Computed values

Within DFT-PBE, a neutral C monovacancy in niobium subcarbide (Nb$_2$C) (Pnma, No. 62) (24-atom supercell) is found to have a density of states within about 0.4 eV of the Fermi energy of 0.605 states/eV per atom.

Within DFT-PBE, P at the C position in Ge$_2$SiC (Pmm2, No. 25) (25% P-doped) (remark: doubtful: the cells may differ in a second way, such as a distortion that only some of them made, so their differences needn't come from the stated change) is found to have a density of states within about 0.4 eV of the Fermi energy of 0.196 states/eV per atom.

A neutral S monovacancy in Ti$_2$SeS (Imm2, No. 44) (32-atom supercell) was studied in DFT (r2SCAN), where its density of states within about 0.4 eV of the Fermi energy equals 0.396 states/eV per atom.

Ga at the Si position (next to 6 Mn and 3 Nb) in NbMnSi (P$\bar{6}$2m, No. 189) (16.7% Ga-doped) was studied in PW91, where its density of states within about 0.4 eV of the Fermi energy equals 0.759 states/eV per atom, its spin polarization near E$_F$ equals 20.68 %, its total magnetic moment per cell equals 2.934 μB and its largest local spin magnetic moment μ$_{spin}$ equals 0.577 μB.

Neutral V_Ba in Ba2HfNbO6 (P4/mmm) (30-atom supercell) was studied in DFT (LDA), where its density of states within about 0.4 eV of the Fermi energy equals 0.092 states/eV per atom.

Within LAK, a neutral Si monovacancy (next to 4 Hf and 4 Si) in C49 hafnium disilicide (30-atom supercell) is found to have a density of states within about 0.4 eV of the Fermi energy of 0.227 states/eV per atom.

Within DFT (LDA), TiSnSe$_4$ (P2$_1$/m, No. 11) (remark: doubtful: the average over energy may be far from the value at the Fermi level itself, and can even change the other way) is found to have a density of states within about 0.4 eV of the Fermi energy of 0.309 states/eV per atom.

Within DFT-PBEsol, Sr$_4$Bi$_3$ (I$\bar{4}$3d, No. 220) (remark: doubtful) is found to have a density of states within about 0.4 eV of the Fermi energy of 0.534 states/eV per atom.